Crystal  System  Theory  Remark  I_IR per cell (E ⊥ surface) [km/mol]
otherwise H-passivated (110) surface of Si  band of the Si-C stretch of CH3 bonded to Si (one mode per cell) at the reacting site after the step Ga(CH3)3(g) → Ga(CH3)2* + CH3* (at two bonded surface atoms (bare Si and bare Si)), 1.3 nm² cell  DFT (PBEsol)  not checked against measurements; the product may have lower forms  0.3
amorphous SiO2 with 4.1 OH per nm²  band of the antisymmetric C-H stretch of CH3 bonded to C (2 modes per cell) at the reacting site before the step O-H* + O-Si(nPr)Cl2* → (O)2Si(nPr)Cl* + HCl (earlier: Si(nPr)Cl3 binds at O-H and loses Cl as HCl), 1.5 nm² cell  rev-vdW-DF2  not checked against measurements; one small patch, and a learned potential made the glass  8.0
β-Si3N4(0001) with 6.0 NH2 and 6.0 NH per nm²  band of the rock of CH3 bonded to Si (the lower in wavenumber of 2 such; one mode per cell) at the reacting site after the step N-H* + SiMe2(NMe2)2 → N-SiMe2(NMe2)* + HNMe2, 1.5 nm² cell  DFT (PBEsol)  not checked against measurements; the product may have lower forms  0.1
amorphous InGaZnO4 surface model (OH coverage = 6.9 nm⁻²)  band of the antisymmetric Ga-O stretch of OH bonded to Ga and W (mixed with the skeletal bend at W bonded to four F and three O; symmetric W-O stretch of OH bonded to Ga and W; one mode per cell) at the reacting site after the step O-WF5* + H2O → O-WF4(OH)* + HF (earlier: WF6 binds at O-H and loses F as HF), 1.2 nm² cell  DFT (PBEsol)  not checked against measurements; one small patch, and a learned potential made the glass; the product may have lower forms  11
OH-covered monoclinic HfO2(-111) (2.3 terminal OH nm⁻², 2.3 bridging OH nm⁻²)  band of the rock of CH2 bonded to Al and C (mixed with the Al-O stretch of OH bonded to Al and Hf; bend of OH bonded to Al and Hf; the higher in wavenumber of 2 such; one mode per cell) at the reacting site after the step O-H* + AlEt3 → O-AlEt2* + C2H6, 1.3 nm² cell  r2SCAN+rVV10  not checked against measurements; the product may have lower forms  45